Simulation summary

When the point defect V_As[0] (site 1 of 3) in Al₅PAs₃Sb (Cm) (30-atom cell) is calculated with PBE, the average outward displacement of the defect's nearest neighbors is -0.434 Å and the maximum displacement of a host atom from its unrelaxed position is 1.151 Å.
We ran PBE on a neutral N vacancy (next to 1 Al, 2 Ga and 1 In) in In2AlGaN4 (Pm) (32-atom cell) and found that its average outward displacement of the defect's nearest neighbors is 0.040 Å and its maximum displacement of a host atom from its unrelaxed position is 0.325 Å.
When the point defect Se_S[0] in MoSSe (Pnma) (24-atom cell) is calculated with r2SCAN+D3(BJ), the average outward displacement of the defect's nearest neighbors is 0.021 Å and the maximum displacement of a host atom from its unrelaxed position is 0.034 Å.
When the point defect V_Cu[0] in stannite-type Cu₂CdSnTe₄ (32-atom cell) is calculated with r2SCAN, the average outward displacement of the defect's nearest neighbors is -0.086 Å and the maximum displacement of a host atom from its unrelaxed position is 0.117 Å.
When the point defect V_Na[0] in rock salt NaF (32-atom cell) is calculated with PBEsol, the average outward displacement of the defect's nearest neighbors is 0.126 Å and the maximum displacement of a host atom from its unrelaxed position is 0.126 Å.
We ran PBE on the point defect V_Si[0] in ZrMoSi (Fmmm) (24-atom cell) and found that its average outward displacement of the defect's nearest neighbors is -0.028 Å and its maximum displacement of a host atom from its unrelaxed position is 0.122 Å.
We ran r2SCAN on the point defect V_Ga[0] (next to 4 Sb) in Ga₃AsSb₂ (I-4m2) (30-atom cell) and found that its average outward displacement of the defect's nearest neighbors is -0.349 Å and its maximum displacement of a host atom from its unrelaxed position is 0.362 Å.
We ran LDA on the point defect Ge_Sn[0] (4-fold site) in Sn₂Si₃C₂Ge₃ (Cm) (30-atom cell) and found that its average outward displacement of the defect's nearest neighbors is -0.163 Å and its maximum displacement of a host atom from its unrelaxed position is 0.163 Å.
We ran rev-vdW-DF2 on the point defect Mo_Te[0] in alpha-MoTe₂ (under +1% of biaxial strain in the (0001) plane, 24-atom cell) and found that its average outward displacement of the defect's nearest neighbors is -0.138 Å and its maximum displacement of a host atom from its unrelaxed position is 0.141 Å.
We ran PBEsol on the point defect V_Ca[0] in Li₂Ca (Fd-3m) (24-atom cell) and found that its average outward displacement of the defect's nearest neighbors is 0.006 Å and its maximum displacement of a host atom from its unrelaxed position is 0.219 Å.
When the point defect V_Se[0] (site 1 of 2) in Pt₃S₂Se₄ (P-3m1) (36-atom cell) is calculated with PBE+D3(BJ), the average outward displacement of the defect's nearest neighbors is 0.011 Å and the maximum displacement of a host atom from its unrelaxed position is 0.059 Å.
When the point defect V_O[0] in alpha-cristobalite-like CO₂ (P4₁2₁2) (24-atom cell) is calculated with PBE, the average outward displacement of the defect's nearest neighbors is -0.104 Å and the maximum displacement of a host atom from its unrelaxed position is 0.214 Å.